| compound | space group | theory | calculated density [g/cc] | ΔE vs. competing phases [meV per atom] | cohesion energy [eV/atom] |
|---|---|---|---|---|---|
| Cs₂NaGaF₆ | R3̄m | DFT-r2SCAN | 4.65 | -33 | 4.13 |